Computed values

CsRbIn2O2 [Cm] by DFT (LDA) -> transverse speed of sound in a polycrystal 1.698 km/s, elastic Debye temperature 193.1 K
KNa2ZnH5 [Immm] by DFT-PBEsol -> transverse speed of sound in a polycrystal 2.997 km/s, elastic Debye temperature 423.1 K
AgHg2InTeSe3 [Cm] by PET-MAD-S 1.6 (machine-learned potential) -> transverse speed of sound in a polycrystal 1.341 km/s, elastic Debye temperature 144.5 K
Sc2CrN3 [C2/m] by DFT-r2SCAN -> transverse speed of sound in a polycrystal 6.016 km/s, elastic Debye temperature 900.2 K